Simulation summary

When an O atom (bonded to 1 Ga and 3 Zn; 3.68 Å from the defect) at interstitial H (charge +1; as a hydroxyl; nearest metals Ga at 2.5 Å, Ga at 2.6 Å, Ga at 2.7 Å, In at 2.8 Å and Zn at 2.8 Å) in a-InGaZnO4 (cooling rate 270 K/ps) is calculated with r2SCAN (remark: such values missed their lab check; a learned potential made the glass), the C_Q(¹⁷O) is 2.49 MHz and the ηQ is 0.51.

We ran r2SCAN with semicore states on an O atom (bonded to 3 In and 1 Zn at 1.96 to 2.56 Å) in amorphous In-Zn-O with In:Zn = 2:1 (quenched, defect-free, sample ID 2) (remark: such values missed their lab check; a learned potential made the glass) and found that its C_Q(¹⁷O) is 2.28 MHz.

We ran LAK on r2SCAN geometries on an O atom (bonded to 3 In and 1 Zn at 1.92 to 2.48 Å) in amorphous indium gallium zinc oxide with an atomic ratio of In:Ga:Zn = 5:1:3 (quenched, defect-free, sample ID 2) (remark: such values missed their lab check; a learned potential made the glass) and found that its C_Q(¹⁷O) is 2.62 MHz.

We ran r2SCAN on an O atom (neighbours Zn at 1.84 Å (which has 3 O), Zn at 1.89 Å (4 O), Zn at 1.94 Å (4 O); 2.89 Å from the defect) at an O vacancy (charge 0; the missing O was bonded to 1 Ga and 2 Zn; nearest metals Ga at 1.6 Å, Zn at 1.7 Å, Zn at 2.4 Å, Zn at 2.8 Å and Zn at 2.8 Å) in amorphous Ga-Zn oxide (Ga:Zn = 1:5) (remark: such values missed their lab check; a learned potential made the glass) and found that its C_Q(¹⁷O) is 4.12 MHz and its ηQ is 0.36.

We ran LAK on r2SCAN geometries on an O atom (bonded to 3 In and 1 Zn; 3.82 Å from the defect) at an O vacancy holding one H (charge +1; as H on metal; the missing O was bonded to 1 In, 1 Ga and 2 Zn; nearest metals In at 1.9 Å, Zn at 2.0 Å, Zn at 2.1 Å, Ga at 2.2 Å and Ga at 3.6 Å) in amorphous indium gallium zinc oxide with an atomic ratio of In:Ga:Zn = 2:1:1 (remark: such values missed their lab check; a learned potential made the glass) and found that its C_Q(¹⁷O) is -3.25 MHz.

We ran HSE06 on r2SCAN geometries on an O atom (bonded to 2 Ga and 1 Zn; 3.61 Å from the defect) at an O vacancy (charge 0; the missing O was bonded to 3 Ga; nearest metals Ga at 1.5 Å, Ga at 1.7 Å, Ga at 2.3 Å, Ga at 3.1 Å and Zn at 3.1 Å) in amorphous indium gallium zinc oxide with an atomic ratio of In:Ga:Zn = 1:4:1 (remark: such values missed their lab check; a learned potential made the glass; the sign means little, as η is near 1) and found that its C_Q(¹⁷O) is 5.24 MHz.

We ran LAK on r2SCAN geometries on an O atom (bonded to 1 In and 3 Zn; 3.47 Å from the defect) at an O vacancy (charge 0; the missing O was bonded to 1 In and 3 Zn; nearest metals Zn at 1.7 Å, In at 1.9 Å, Zn at 2.1 Å, Zn at 2.4 Å and Zn at 3.2 Å) in amorphous In-Zn-O with In:Zn = 1:3 (remark: such values missed their lab check; a learned potential made the glass; it may ionize in a larger cell) and found that its C_Q(¹⁷O) is -2.48 MHz.

We ran LAK on r2SCAN geometries on an O atom (bonded to 2 Ga and 1 Zn; 2.94 Å from the defect) at an O vacancy holding two H (charge +2; as one H on metal and a hydroxyl; the missing O was bonded to 3 Ga; nearest metals Ga at 1.8 Å, Ga at 1.9 Å, Ga at 2.2 Å, Ga at 3.4 Å and Ga at 3.7 Å) in amorphous Ga-Zn-O with Ga:Zn = 5:1 (remark: such values missed their lab check; a learned potential made the glass) and found that its C_Q(¹⁷O) is 5.55 MHz.

We ran HSE06 on r2SCAN geometries on an O atom (of a hydroxyl; neighbours In at 2.18 Å (which has 6 O), In at 2.21 Å (5 O), In at 2.24 Å (6 O); H at 0.988 Å; 0.99 Å from the defect) at interstitial H (charge +1; as a hydroxyl; nearest metals In at 2.5 Å, In at 2.6 Å, In at 2.8 Å, In at 2.9 Å and In at 2.9 Å) in amorphous In-Ga-O with In:Ga = 3:1 (remark: such values missed their lab check; a learned potential made the glass) and found that its C_Q(¹⁷O) is -4.83 MHz and its ηQ is 0.30.

When an O atom (bonded to 2 Ga and 2 Zn; 3.17 Å from the defect) at interstitial H (charge -1; as a hydroxyl; nearest metals Ga at 2.4 Å, Ga at 2.5 Å, Zn at 2.5 Å, Ga at 2.7 Å and Ga at 2.9 Å) in amorphous Ga-Zn-O with Ga:Zn = 1:1 is calculated with HSE06 on r2SCAN geometries (remark: such values missed their lab check; a learned potential made the glass; metals trap two of the electrons, and in HSE06 such forms are almost never as stable as charge +1; includes a lasting rearrangement of the glass), the C_Q(¹⁷O) is -3.37 MHz.

When an O atom (bonded to 2 In and 2 Zn at 2.00 to 2.21 Å) in amorphous indium gallium zinc oxide with an atomic ratio of In:Ga:Zn = 5:1:6 (quenched, defect-free, sample ID 4) is calculated with HSE06 on r2SCAN geometries (remark: such values missed their lab check; a learned potential made the glass; the sign means little, as η is near 1), the C_Q(¹⁷O) is 2.41 MHz.

We ran r2SCAN on an O atom (bonded to 1 Ga and 3 Zn; 3.17 Å from the defect) at an O vacancy holding one H (charge -1; as H on metal; the missing O was bonded to 4 Zn; nearest metals Zn at 1.9 Å, Zn at 2.1 Å, Zn at 2.1 Å, Zn at 2.8 Å and Zn at 3.0 Å) in amorphous indium gallium zinc oxide with an atomic ratio of In:Ga:Zn = 1:1:4 (remark: such values missed their lab check; a learned potential made the glass; it may ionize in a larger cell; metals trap two of the electrons, and in HSE06 such forms are almost never as stable as charge +1) and found that its C_Q(¹⁷O) is 3.00 MHz and its ηQ is 0.14.